{"formula": "Ba2InTaO6", "sg": "Fm-3m", "xc": "an optimally tuned hybrid (PBE-based)", "optimally tuned short-range exact-exchange fraction [%]": 23.7, "position variance ⟨r²⟩ − ⟨r⟩² of the tuning Wannier function [Å²]": 1.39}
{"formula": "Ba3GeWO8", "sg": "#160", "xc": "an optimally tuned hybrid (PBE-based)", "optimally tuned short-range exact-exchange fraction [%]": 26.5, "position variance ⟨r²⟩ − ⟨r⟩² of the tuning Wannier function [Å²]": 2.47}
{"formula": "KLiZnTe2", "sg": "#119", "xc": "an optimally tuned hybrid (PBE-based)", "optimally tuned short-range exact-exchange fraction [%]": 34.9, "position variance ⟨r²⟩ − ⟨r⟩² of the tuning Wannier function [Å²]": 2.95}
{"formula": "Ca3Ta2O8", "sg": "#1", "xc": "an optimally tuned hybrid (PBE-based)", "optimally tuned short-range exact-exchange fraction [%]": 27.2, "position variance ⟨r²⟩ − ⟨r⟩² of the tuning Wannier function [Å²]": 1.13}
{"formula": "CsTaN2", "sg": "#122", "xc": "an optimally tuned hybrid (PBE-based)", "optimally tuned short-range exact-exchange fraction [%]": 15.7, "position variance ⟨r²⟩ − ⟨r⟩² of the tuning Wannier function [Å²]": 2.22}
{"formula": "ordered Na1.5Li0.5GeO3", "sg": "#12", "xc": "an optimally tuned hybrid (PBE-based)", "optimally tuned short-range exact-exchange fraction [%]": 27.9, "position variance ⟨r²⟩ − ⟨r⟩² of the tuning Wannier function [Å²]": 2.36}
{"formula": "K3Au3Bi2", "sg": "#166", "xc": "an optimally tuned hybrid (PBE-based)", "optimally tuned short-range exact-exchange fraction [%]": 25.0, "position variance ⟨r²⟩ − ⟨r⟩² of the tuning Wannier function [Å²]": 4.94}
{"formula": "SrBe2N2", "sg": "I4/mcm", "xc": "an optimally tuned hybrid (PBE-based)", "optimally tuned short-range exact-exchange fraction [%]": 23.9, "position variance ⟨r²⟩ − ⟨r⟩² of the tuning Wannier function [Å²]": 1.80}